Simulation summary

HSE gives tetragonal manganese gallium selenide (MnGa2Se4) [I-4] a magnetic moment per atom of 0.71 μ_B/atom.
r²SCAN gives Cu2NiO2 [R-3m] a magnetic moment per atom of 0.33 μ_B/atom.